Computed values

When the Sc_Al–V_Al center in AlN (aluminium nitride) (charge -1, spin 1, about Cs symmetry, nucleus: Al with 4 N at 1.87 to 1.90 Å, 1.87 Å from the atom with the most spin, mean of 2 alike) is calculated with PBEsol on HSE06 geometries, the ²⁷Al CQ is 3.42 MHz and the Voronoi atomic spin population ρ is 0.002 electrons.
We ran r2SCAN on HSE06 geometries on the F_O–Zr_Al center in α-aluminum(III) oxide (charge -1, spin 1/2, about C1 symmetry, nucleus: Al with 5 O at 1.89 to 2.05 Å, 3.06 Å from the atom with the most spin) and found that its ²⁷Al CQ is -10.3 MHz and its Voronoi atomic spin population ρ is 0.011 electrons.